Within r2SCAN+rVV10, the reaction Si-N + H2S → Si-SH + H-N of one molecule with one Si-N bond in amorphous Si40O40N18C10H14 cell representing SiOCN with 11 at.% H (at one 1.72 Å bond picked for a low transition state, with the attacked Si bonded to 1 O and 3 N, and the leaving N to 1 H and 2 Si at angles of 116° and 116° to the bond, before the molecule comes) (remark: the glass is a bond-switching model) is found to have a Bader charge of the attacked Si of 3.14 e and a Bader charge of the leaving N of -2.00 e.
The reaction Si-H + HBr → Si-Br + H2 of one molecule with one Si-H bond in hydrogenated silicon-rich silicon nitride (SRN, a-SiN:H, H atomic fraction 13%) represented by Si52N56H16 (at one 1.5 Å bond picked for a low transition state and for a low product, with the attacked Si bonded to 1 H, 2 N and 1 Si, and the leaving H to 1 Si, before the molecule comes) was studied in r2SCAN+rVV10 (remark: the glass is a bond-switching model), where its Bader charge of the attacked Si equals 2.15 e and its Bader charge of the leaving H equals -0.66 e.
The reaction Si-C + HBr → Si-Br + H-C of one molecule with one Si-C bond in non-crystalline silicon oxycarbide containing 9 atom % C but no H (simulation cell Si42C10O64) (at one 1.97 Å bond picked for a low transition state, with the attacked Si bonded to 2 O and 2 C, and the leaving C to 4 Si at angles of 84°, 104° and 129° to the bond, in the product) was studied in r2SCAN+rVV10 (remark: the glass is a bond-switching model), where its Bader charge of the attacked Si equals 2.93 e, its Bader charge of the leaving C equals -2.17 e, its Bader charge of the molecule's Br equals -0.61 e and its Bader charge of the transferred H equals 0.06 e.
The reaction Si-O + HCl → Si-Cl + H-O of one molecule with one Si-O bond in densified glassy SiO2 (pre-reaction complex at a representative 1.62 Å Si–O bond, attacked Si coordinated by 4 O, leaving O by 2 Si at 139° to that bond) was studied in r2SCAN+rVV10 (remark: the glass is a bond-switching model), where its Bader charge of the attacked Si equals 3.27 e, its Bader charge of the leaving O equals -1.64 e, its Bader charge of the molecule's Cl equals -0.35 e and its Bader charge of the transferred H equals 0.36 e.
The reaction Si-C + HBr → Si-Br + H-C of one molecule with one Si-C bond in Si32C16O48H32 supercell representing OSG (SiCOH) with one CH2 bridge per three oxygen bridges (transition-state structure for one Si–C bond (initially 1.87 Å) chosen for its low-lying TS, where the attacked Si has 2 O and 2 C neighbors and the leaving C has 2 H and 2 Si, at 109°, 110° and 111° to the bond) was studied in r2SCAN+rVV10 (remark: the glass is a bond-switching model; the highest of 2 saddles), where its Bader charge of the attacked Si equals 2.94 e, its Bader charge of the leaving C equals -0.71 e, its Bader charge of the molecule's Br equals -0.76 e and its Bader charge of the transferred H equals -0.08 e.